First-principles data

| compound | case | functional | remark | charged-state formation energy (q = -1) [eV] |
|---|---|---|---|---|
| F_i in amorphous In2O3 | fluoride site at q = -1, F–In bond lengths 2.17, 2.26 and 2.55 Å, EF at the CBM, referenced to ½F2 | HSE06 (relaxed in HSE06) | a learned potential made the glass; not checked against measurements; one site in one model | -2.78 |